Computed values

AlTi2C (P63/mmc), boron trapped by the carbon vacancy / r2SCAN+rVV10 on rescaled r2SCAN geometries (remark: not checked against measurements) / log10 of the vacancies per host atom needed to trap half of the B (100 °C): -26.5 / log10 of the vacancies per host atom needed to trap half of the B (400 °C): -14.6 / log10 of the vacancies per host atom needed to trap half of the B (800 °C): -9.0
gaseous Co(CO)3⁻, singlet, anion of: tricarbonylcobalt / ωB97M-V//ωB97X-D3(BJ) / electronic energy of the triplet relative to the singlet: 0.32 eV
amorphous In-Ga-Zn oxide (In:Ga:Zn = 1:1:2), Ga atom (with a share of the trapped electrons; neighbours O at 1.84, 1.86 and 1.90 Å; nearest metal Zn at 2.55 Å; 1.73 Å from the defect) at an O vacancy (charge 0; the missing O was bonded to 1 In, 1 Ga and 2 Zn; nearest metals Ga at 1.7 Å, Zn at 1.7 Å, In at 1.8 Å, Zn at 2.3 Å and In at 3.4 Å) / r2SCAN meta-GGA (remark: a learned potential made the glass) / gain of s electrons in the atom's sphere (relative to the same atom without the defect): 0.07
amorphous In-Ga-Zn-O (In:Ga:Zn = 10:1:1), O atom (bonded to 4 In; 3.38 Å from the defect) at interstitial H (charge +1; as a hydroxyl; nearest metals In at 2.5 Å, In at 2.6 Å, In at 2.7 Å, In at 2.9 Å and In at 3.1 Å) / r2SCAN meta-GGA (remark: such values missed their lab check; a learned potential made the glass; includes a lasting rearrangement of the glass) / quadrupole coupling C_Q of ¹⁷O: 0.95 MHz / field-gradient asymmetry η: 0.61
amorphous HfO2 surface with an OH density of 6.7 nm⁻², reaction O-H* + Hf(MeCp)2Me2 → O-Hf(MeCp)Me2* + MeCpH (Hf(MeCp)2Me2 = dimethylbis(methylcyclopentadienyl)hafnium) at a full inhibitor layer of bis(dimethylamino)dimethylsilane (bound by SiMe2(NMe2)2 + H* → SiC4H12N* + C2H7N; 1.7 per nm²), lateral cell area: 1.19 nm² / rev-vdW-DF2//r2SCAN+rVV10 (remark: not checked against measurements; a higher saddle may lie on the way; a surface atom is drawn up, over an unknown barrier; an unconfirmed saddle; one patch of a glass that a learned potential made) / transition-state energy (relative to the separated reactants): 2.64 eV / shift of the transition-state energy by the inhibitor (inhibited less uninhibited surface, each at its best site): 2.51 eV
gaseous SiH(OMe)2, name: hydridodimethoxosilicon / PBE0-D3(BJ)//ωB97X-D3(BJ) (remark: not checked against measurements) / vertical ionization energy: 7.74 eV / adiabatic ionization energy: 6.45 eV / vertical electron affinity: 0.31 eV / adiabatic electron affinity: 1.17 eV / anion vertical detachment energy: 1.87 eV
F⁻ + CF3OCCF2 channel in DEA to gaseous CF3OCF=CF2, parent molecule: perfluoro(methyl vinyl ether) / r2SCAN-D4//ωB97X-D3(BJ) (remark: not checked against measurements) / thermochemical threshold energy at 0 K: 1.84 eV
otherwise H-covered Si(001)-(2×1) with SB steps (nonrebonded), reaction C2H2(g) → C2H2* (addition to dangling bonds; one C atom bonds to each site) at two neighbouring atoms of a step's edge (bare Si and bare Si), 4.73 nm² slab cell / r2SCAN+rVV10 / C-Si distance at the transition state (a bond that the reaction forms, shorter of two): 1.91 Å / C-Si distance at the transition state (a bond that the reaction forms, longer of two): 3.13 Å / lower bound on the transition state's imaginary frequency: 463 cm-1
Si-alloyed polar Pca2₁ HfO2 with Si on 6.25% of cation sites, coherent with the (001) plane of the polar phase at -1% biaxial strain, in its own most stable orientation, one SQS supercell (Hf30Si2O64) / r2SCAN meta-GGA (remark: not checked against measurements) / shortest edge of the pseudocubic cell: 4.947 Å / middle edge of the pseudocubic cell: 5.060 Å / longest edge of the pseudocubic cell: 5.245 Å
aqueous SiH(SiH3)2-H + H2O reaction (Si-H cleavage, Si cluster model), associative pathway in pure water, 3 extra explicit H2O / LC-ωPBE-D3(BJ)/SMD//B3LYP-D4 (remark: this method missed its lab check; the change with temperature is unreliable) / log10 of the Eyring rate per bond in s⁻¹ (80 °C, in pure water): -7.1 / log10 of the Eyring rate per bond in s⁻¹ (160 °C, in pure water): -5.0
Ir(111) with 1.0 O/nm² on the terrace, etch step *Ir + *O → IrO(g) (the Ir is an adatom, and takes O from the terrace), lateral cell area of 1.02 nm² / rev-vdW-DF2//r2SCAN+rVV10 (remark: not checked against measurements; a higher saddle may lie on the way; its electronic state is in doubt) / activation barrier: 0.56 eV / reverse barrier (from the adsorbed products): 0.63 eV
α-cristobalite SiO2(101) with 4.9 single silanols per nm², S atom (in CH3O3S; bonded to 3 O and C) of the adsorbed product of the step OH* + MeSO3H → O3SMe* + H2O, coverage 0.61 per nm² / HSE06 ΔSCF on r2SCAN+rVV10 geometries (remark: not checked against measurements; the product may have lower forms) / core-level S 2p3/2 binding-energy shift (relative to S bonded to 3 O and C in gaseous MeSO3H): -0.03 eV